DFT results

Task: estimate the r2SCAN result for Ca3Mn2O7 [Cmc21].
Answer: antiferromagnetic ordering temperature 67 K, magnetic transition temperature from mean-field theory (MFT) 123 K and Weiss temperature θW -172 K
Experiment gives Ca3Mn2O7 (Cmc21) a Néel temperature of 120 K.

Q: What does r2SCAN give for intermetallic FeRhGa2 [P4/mmm] (remark: With all its spins parallel, the crystal lies 61 meV per spin above this order in r2SCAN, which is far less than in the model. So its spins don't follow the model, and none of these values can be relied on)?
A: The antiferromagnetic ordering temperature is 364 K and the magnetic transition temperature from mean-field theory (MFT) is 474 K.

Task: estimate the r2SCAN result for BaMnAsF [P4/nmm].
Answer: antiferromagnetic ordering temperature 245 K and fastest spin-wave speed 31 km s⁻¹

Q: What does r2SCAN give for the rubidium chromium vanadium sulfide RbCrVS3 [P21/m]?
A: The antiferromagnetic ordering temperature is 306 K and the magnetic transition temperature from mean-field theory (MFT) is 822 K.

Q: What does r2SCAN give for 3R-TaS2 [R3m]?
A: The antiferromagnetic ordering temperature is 165 K, the magnetic transition temperature from mean-field theory (MFT) is 299 K and the Weiss temperature θW is 47 K.

Q: What does r2SCAN give for intermetallic MgCo3In2 [P4/mmm] (remark: With all its spins parallel, the crystal lies 53 meV per spin above this order in r2SCAN, which is far less than in the model. So its spins don't follow the model, and none of these values can be relied on)?
A: The antiferromagnetic ordering temperature is 245 K and the minimum magnon velocity v_min is 68 km s⁻¹.

Task: estimate the r2SCAN result for Co3PtAl4 [P4/mmm] (remark: The state that began with all its spins parallel has moments of quite other sizes and reversed spins on Co2, and lies 53 meV per spin above this order in r2SCAN, which is far more than spins in those directions do in the model. So its spins don't follow the model, and none of these values can be relied on).
Answer: antiferromagnetic ordering temperature 235 K, magnetic transition temperature from mean-field theory (MFT) 333 K, Weiss temperature θW 77 K, bandwidth of the spin-wave dispersion 452 meV, fastest spin-wave speed 95 km s⁻¹ and minimum magnon velocity v_min 48 km s⁻¹

Q: What does r2SCAN give for Ga2AgIr2MnTi2 [P-4m2]?
A: The antiferromagnetic ordering temperature is 535 K, the magnetic transition temperature from mean-field theory (MFT) is 678 K, the fastest spin-wave speed is 36 km s⁻¹ and the minimum magnon velocity v_min is 26 km s⁻¹.

Task: estimate the r2SCAN result for the vanadium iridium phosphide VIrP [Pnma].
Answer: antiferromagnetic ordering temperature 582 K, fastest spin-wave speed 75 km s⁻¹ and minimum magnon velocity v_min 62 km s⁻¹

Task: estimate the r2SCAN result for thiospinel Rh4FeCuS8.
Answer: antiferromagnetic ordering temperature 77 K, magnetic transition temperature from mean-field theory (MFT) 104 K, Weiss temperature θW -112 K and bandwidth of the spin-wave dispersion 12 meV

Q: What does r2SCAN give for PdSbO4 [Cmmm]?
A: The antiferromagnetic ordering temperature is 169 K.

Q: What does r2SCAN give for intermetallic Y2ScGa [P4/mmm]?
A: The antiferromagnetic ordering temperature is 432 K, the magnetic transition temperature from mean-field theory (MFT) is 727 K, the Weiss temperature θW is 523 K, the fastest spin-wave speed is 28 km s⁻¹ and the minimum magnon velocity v_min is 20 km s⁻¹.

Q: What does r2SCAN give for BaMnS3 [Pnma]?
A: The antiferromagnetic ordering temperature is 48 K, the magnetic transition temperature from mean-field theory (MFT) is 181 K, the Weiss temperature θW is -187 K and the bandwidth of the spin-wave dispersion is 34 meV.

Q: What does r2SCAN give for intermetallic ScTi2 [Cmcm] (remark: The state that began with all its spins parallel has lost its moments, and lies 15 meV per spin above this order in r2SCAN, which is far less than parallel spins do in the model. So its spins don't follow the model, and none of these values can be relied on)?
A: The antiferromagnetic ordering temperature is 215 K and the magnetic transition temperature from mean-field theory (MFT) is 334 K.

Q: What does r2SCAN give for Sc2MnSi2 [C2/m]?
A: The antiferromagnetic ordering temperature is 687 K, the magnetic transition temperature from mean-field theory (MFT) is 948 K and the minimum magnon velocity v_min is 37 km s⁻¹.

Q: What does r2SCAN give for intermetallic ScTi4Zn5 [P4/mmm] (remark: The state that began with all its spins parallel has moments of quite other sizes and reversed spins on Ti2, and lies 16 meV per spin above this order in r2SCAN, which is far less than spins in those directions do in the model. So its spins don't follow the model, and none of these values can be relied on)?
A: The antiferromagnetic ordering temperature is 151 K, the magnetic transition temperature from mean-field theory (MFT) is 268 K, the bandwidth of the spin-wave dispersion is 387 meV and the fastest spin-wave speed is 50 km s⁻¹.

Q: What does r2SCAN give for La2CoNiC [P4/mmm] (remark: The state that began with all its spins parallel has lost its moments, and lies 55 meV per spin above this order in r2SCAN, which is far less than parallel spins do in the model. So its spins don't follow the model, and none of these values can be relied on)?
A: The antiferromagnetic ordering temperature is 315 K.

Q: What does r2SCAN give for intermetallic Sc3PtZn [Cmcm]?
A: The antiferromagnetic ordering temperature is 173 K and the fastest spin-wave speed is 11 km s⁻¹.

Task: estimate the r2SCAN result for the manganese titanium sulfide MnTiS3 [R-3].
Answer: antiferromagnetic ordering temperature 84 K, magnetic transition temperature from mean-field theory (MFT) 106 K, Weiss temperature θW -149 K, bandwidth of the spin-wave dispersion 13 meV and minimum magnon velocity v_min 4.7 km s⁻¹

Task: estimate the r2SCAN result for the strontium cobalt gallium carbide Sr2Co2GaC [Immm] (remark: The state that began with all its spins parallel has lost its moments, and lies 78 meV per spin above this order in r2SCAN, which is far less than parallel spins do in the model. So its spins don't follow the model, and none of these values can be relied on).
Answer: antiferromagnetic ordering temperature 264 K and fastest spin-wave speed 160 km s⁻¹

Q: What does r2SCAN give for intermetallic VCr2Ir3 [Cmmm]?
A: The antiferromagnetic ordering temperature is 773 K, the magnetic transition temperature from mean-field theory (MFT) is 1120 K, the Weiss temperature θW is -521 K, the bandwidth of the spin-wave dispersion is 303 meV, the fastest spin-wave speed is 92 km s⁻¹ and the minimum magnon velocity v_min is 53 km s⁻¹.

Task: estimate the r2SCAN result for the potassium strontium rhodium oxide KSrRhO3 [C2/m].
Answer: antiferromagnetic ordering temperature 101 K

Q: What does r2SCAN give for Sr6IrC2N7 [P21212]?
A: The antiferromagnetic ordering temperature is 9.7 K.

Q: What does r2SCAN give for the lutetium ruthenium oxide LuRu3O9 [P21/m]?
A: The antiferromagnetic ordering temperature is 240 K.